r²SCAN+rVV10 run on β-ZrF₄(100) slab with one ZrF₄ unit added, reaction Zr(acnac)* + F* + Hacnac(g) → Zr(acnac)2* + HF(g) (acnac = 4-iminopent-2-en-2-olate) at the added Zr atom (originally bonded to 6 F), 1.54 nm² surface cell (remark: not checked against measurements) finished: ΔE_uptake of the ligand = -0.56 eV
rev-vdW-DF2//r²SCAN+rVV10 run on SrF₂ (111), reaction Sr(dmae)* + F* + Hdmae(g) → Sr(dmae)2* + HF(g) (dmae = 2-dimethylaminoethoxide) at a top Sr atom (originally bonded to 7 F), 1.29 nm² surface cell (remark: not checked against measurements; crowded by its periodic images) finished: ΔE_uptake of the ligand = 0.35 eV
HSE06-D3(BJ)//r²SCAN+rVV10 run on fluorinated (1̄11)-oriented slab of monoclinic HfO₂ with 18.3 × 10¹⁴ fluorine atoms per cm², reaction Hf(OCH3)3* + F* + Si(CH3)3(OCH3)(g) → Hf(OCH3)4* + SiF(CH3)3(g) at a top Hf atom (originally bonded to 6 F; already out on the surface, 6.3 Å from its lattice site), 1.31 nm² supercell with the surface rebuilt (remark: not checked against measurements; includes a rearrangement of the surface; the surface has many rebuilt forms, and lower ones may exist; the surface is metastable, as it has a lower form) finished: ΔE_uptake of the ligand = -0.32 eV
rev-vdW-DF2//r²SCAN+rVV10 run on MnCl₂ (101̄4), reaction Mn* + Cl* + HCOOH(g) → Mn(HCOO)* + HCl(g) at a top Mn atom (originally bonded to 5 Cl), 1.58 nm² surface cell (remark: not checked against measurements) finished: ΔE_uptake of the ligand = 0.18 eV
r²SCAN+rVV10 run on HfF₄ (100), reaction Hf(NH2)* + F* + NH3(g) → Hf(NH2)2* + HF(g) at a top Hf atom (originally bonded to 6 F), 1.52 nm² surface cell (remark: not checked against measurements) finished: ΔE_uptake of the ligand = 0.90 eV
rev-vdW-DF2//r²SCAN+rVV10 run on (112̄0) surface of α-AlF₃, reaction AlBr2* + F* + HBr(g) → AlBr3* + HF(g) at a top Al atom (originally bonded to 5 F), 1.39 nm² surface cell (remark: not checked against measurements; a state may be metastable) finished: ΔE_uptake of the ligand = 0.63 eV
rev-vdW-DF2//r²SCAN+rVV10 run on SnF4(001), reaction Sn(NH2)3* + F* + NH3(g) → Sn(NH2)4* + HF(g) at a top Sn atom (originally bonded to 6 F), 1.65 nm² cell (remark: not checked against measurements; a state may be metastable) finished: ΔE_uptake of the ligand = -0.02 eV
RPBE//r²SCAN+rVV10 run on NiF2(110), reaction Ni* + F* + H2(g) → NiH* + HF(g) at a top Ni atom (originally bonded to 5 F), 1.20 nm² cell (remark: not checked against measurements) finished: ΔE_uptake of the ligand = 0.43 eV